Computed values

compound & case & theory & remark & Bader charge of the reacting Zn atom at the transition state [e] & Bader charge of the reacting O atom at the transition state [e] & Bader charge of the reacting F atom at the transition state [e] & Bader charge of the reacting H atom at the transition state [e] \\
\hline
wurtzite-structure ZnO(10-10) fluorinated with 11.9 F/nm² & etch step *ZnF + HF(g) → *ZnF-F + H (on 1 O), where F is shared with Zn and Zn (HF splitting its H-F bond), Zn site with starting neighbours O 1.88 Å, O 1.93 Å, O 1.99 Å, F 2.05 Å, cell area 1.34 nm² & r2SCAN+rVV10 & the saddle covers only a later part of the step; the surface is metastable, as it has a lower form; charges from the smooth valence density & 1.34 & -1.29 & -0.78 & 0.69 \\